Calculated properties

- Cd₂MgTe₃ (P3m1), +2% biaxial (0001) strain at constant perpendicular cell length: GGA-PBEsol (remark: doubtful) average high-frequency dielectric constant 7.965
- CoO (cobalt monoxide) (P6₃/mmc): GGA-PBE magnetic moment per atom 0.00 Bohr magnetons per atom